Simulation summary

1. α-quartz SiO2 (P3221), F on O's site next to Zr on Si's site, charge 0, spin 1/2, about C1 symmetry, nucleus: O with 1 Si at 1.60 Å and 1 Zr at 1.93 Å, 1.93 Å from the atom with the most spin: r2SCAN on HSE06 geometries (remark: this charge is never the stable one) oxygen-17 quadrupole coupling constant (QCC) -2.15 MHz, local spin population from Voronoi analysis 0.020 electrons
2. monoclinic hafnia (P2₁/c), defect pair of the Cu interstitial and a Lu-on-Hf substitution, charge -2: DFT-r2SCAN (remark: such values missed their lab check) initial-state O 1s core-level binding-energy shift relative to the perfect crystal (single atom 1.7 Å from the defect center, lower value of the 2 inequivalent sites at that distance) -0.50 eV, O 1s BE(defective) − BE(pristine), initial state only, single atom, higher-valued of 2 kinds of site at 1.7 Å from the defect centre -0.09 eV, O 1s XPS binding energy shift from the pristine host (initial-state approximation, one atom 2.4 Å away from the defect center) -0.55 eV, O 1s XPS binding energy shift from the pristine host (initial-state approximation, one atom 2.6 Å away from the defect center) -0.49 eV, O 1s XPS binding energy shift from the pristine host (initial-state approximation, one atom 2.9 Å away from the defect center) -0.45 eV, O 1s XPS binding energy shift from the pristine host (initial-state approximation, one atom 3.0 Å away from the defect center) -0.22 eV
3. Au(100) + 3.0 I/nm² (adsorbed on the bare surface), removal of one surface atom as AuI3(g), 1.34 nm² cell: r2SCAN+rVV10 (remark: not checked against measurements; an upper bound) lowest removal energy found among the sites, with any ligands supplied by the surface 5.69 eV
4. bare a-Al₂O₃ surface, F atom (bonded to Al of the surface) of reacted CF2 (split into CF (on Al and O) and F (on Al)), coverage 0.90 per nm²: PBEsol ΔSCF on r2SCAN+rVV10 geometries (remark: its lab check passed, but had no case like this; one small patch, and a learned potential made the glass; other products may be lower) F 1s core-level binding energy (CLBE, from the surface's pre-adsorption vacuum level, aligned to one measured peak) 690.22 eV